Crystal & System & Method & Quadrupole coupling eQVzz/h of ⁶⁷Zn [MHz] & Net spin on the atom (in its Voronoi cell) [electrons] \\
\hline
zinc monoxide & In replacing Zn adjacent to a Zn-site vacancy, charge 0, spin 1/2, about C1 symmetry, nucleus: Zn with 4 O at 1.92 to 2.01 Å, 2.01 Å from the atom with the most spin & r²SCAN on HSE06 geometries & 11.1 & 0.014 \\